First-principles data

monoclinic K2CaSn2S4 (C2/m) by DFT-PBEsol -> bulk modulus B0 20 GPa
Zn3CuO4 (Pm-3m) by DFT-PBEsol -> bulk modulus B0 192 GPa